Calculated properties

| crystal | symmetry | functional | net magnetic moment μ [μB/atom] |
|---|---|---|---|
| LiRhBe | P4/nmm | r²SCAN | 0.00 |